LAK on r2SCAN geometries run on amorphous oxide with a metal composition of In:Ga:Zn = 1:3:2, O atom (bonded to 2 Ga and 1 Zn; 3.08 Å from the defect) at an O vacancy holding one H (charge +1; as H on metal; the missing O was bonded to 2 In and 1 Ga; nearest metals Ga at 1.8 Å, In at 2.1 Å, In at 2.2 Å, Ga at 3.1 Å and Ga at 3.2 Å) (remark: such values missed their lab check; a learned potential made the glass) finished: nuclear quadrupole coupling constant C_Q of ¹⁷O = 5.53 MHz